{"formula": "Ti-Rh-Au compound Ti4RhAu7", "sg": "C2/m", "xc": "PBEsol", "DOS near E_F (about ±0.4 eV) [states/eV per atom]": 1.013, "spin polarization near the Fermi level [%]": 15.28, "shear modulus (VRH average) [GPa]": 45.55, "E_Hill [GPa]": 125.4, "max. Γ phonon freq. (computed cell) [cm⁻¹]": 239.5, "maximum atom-resolved spin moment [μB]": 0.772}
{"formula": "Hf-Nb-Pd compound Hf3NbPd8", "sg": "C2/m", "case": "on the lattice of NbV3Pd8", "xc": "PBEsol", "DOS near E_F (about ±0.4 eV) [states/eV per atom]": 0.540}
{"formula": "Cu2 Ni1 P4 Pt1 Sr4", "sg": "Imm2", "case": "+2% biaxial strain in the (001) plane", "xc": "r²SCAN", "remark": "doubtful", "DOS near E_F (about ±0.4 eV) [states/eV per atom]": 0.294}
{"formula": "Sr-Mg-Cd-Al compound Sr2MgCdAl8", "sg": "Immm", "xc": "PBEsol", "DOS near E_F (about ±0.4 eV) [states/eV per atom]": 0.475, "max. Γ phonon freq. (computed cell) [cm⁻¹]": 313.2, "mixing energy relative to SrMgAl4 and SrCdAl4 in the P6/mmm structure [meV/atom]": 0.288}
{"formula": "Sc-Cu-Ag compound Sc2CuAg", "sg": "P4/mmm", "xc": "PBEsol", "DOS near E_F (about ±0.4 eV) [states/eV per atom]": 0.931, "shear modulus (VRH average) [GPa]": 35.97, "E_Hill [GPa]": 95.74, "max. Γ phonon freq. (computed cell) [cm⁻¹]": 246.8, "VRH Poisson's ratio": 0.331, "longitudinal wave velocity of the polycrystalline aggregate [km/s]": 4.868}
{"formula": "Ge1 Si3 Ti4 Zr4", "sg": "I4mm", "xc": "MS1", "DOS near E_F (about ±0.4 eV) [states/eV per atom]": 0.789}
{"formula": "VWTaO6", "sg": "P42nm", "xc": "HLE17", "remark": "not the ground state", "DOS near E_F (about ±0.4 eV) [states/eV per atom]": 0.461, "spin polarization near the Fermi level [%]": 24.85}
{"formula": "Ir-Cd-Ga compound Ir2CdGa", "sg": "Cmmm", "xc": "MS-B86bl", "DOS near E_F (about ±0.4 eV) [states/eV per atom]": 0.447}
{"formula": "Ge2 La1 Mn2 N1", "sg": "Cmmm", "case": "-2% biaxial strain in the (001) plane", "xc": "HSE06", "DOS near E_F (about ±0.4 eV) [states/eV per atom]": 0.389, "maximum atom-resolved spin moment [μB]": 3.664, "elastic strain energy [meV/atom]": 7.217, "mean in-plane stress σ_∥ (positive = tensile) [GPa]": -3.400}
{"formula": "Sr3TiAl2O9 (strontium titanium aluminum oxide)", "sg": "P-3m1", "case": "+1% biaxial strain in the (0001) plane", "xc": "HSE06", "DOS near E_F (about ±0.4 eV) [states/eV per atom]": 0.406, "elastic strain energy [meV/atom]": 2.443, "mean in-plane stress σ_∥ (positive = tensile) [GPa]": 3.400}
{"formula": "Ta2Nb2Au", "sg": "C2/m", "xc": "HSE06", "DOS near E_F (about ±0.4 eV) [states/eV per atom]": 0.689, "max. Γ phonon freq. (computed cell) [cm⁻¹]": 227.3, "mixing energy relative to Ta4Au and Nb4Au in the I4/m structure [meV/atom]": -3.556}
{"formula": "Ir-Pt-Rh compound IrPt3Rh4", "sg": "R-3m", "xc": "r²SCAN", "DOS near E_F (about ±0.4 eV) [states/eV per atom]": 1.426, "max. Γ phonon freq. (computed cell) [cm⁻¹]": 230.5, "mixing energy relative to IrRh and PtRh in the R-3m structure [meV/atom]": 21.22}
{"formula": "MoPbO2", "sg": "C2/m", "xc": "HSE06", "DOS near E_F (about ±0.4 eV) [states/eV per atom]": 0.322, "maximum atom-resolved spin moment [μB]": 1.890}
{"formula": "Al1 Ca1 Cd1 Ga1 Zn1", "sg": "C2", "xc": "HSE06", "DOS near E_F (about ±0.4 eV) [states/eV per atom]": 0.273, "max. Γ phonon freq. (computed cell) [cm⁻¹]": 273.6}
{"formula": "Ta2VC3 (tantalum vanadium carbide)", "sg": "P4/mmm", "xc": "HISS", "DOS near E_F (about ±0.4 eV) [states/eV per atom]": 0.300}
{"formula": "NiSnGe (nickel tin germanide)", "sg": "F-43m", "xc": "AM05", "remark": "doubtful", "DOS near E_F (about ±0.4 eV) [states/eV per atom]": 0.358}